{"compound": "monoclinic HfO2", "space_group": "P21/c, #14", "system": "O-Sn pair (O_i–Sn_Hf), charge -1, spin 1/2, about C1 symmetry, nucleus: Hf with 7 O at 2.04 to 2.25 Å, 3.19 Å from the atom with the most spin", "method": "PBEsol on HSE06 geometries", "remark": "this charge is never the stable one", "N↑ − N↓ in the atom's Voronoi cell [electrons]": -0.003}